DFT results

We ran r2SCAN meta-GGA on Tl2SbCl5 (space group C2, monoclinic) and found that its r²SCAN energy gap without spin-orbit interaction is 2.51 eV.
When RbH3Te (space group Pnnm, orthorhombic) is calculated with r2SCAN meta-GGA, the r²SCAN energy gap without spin-orbit interaction is 0.84 eV.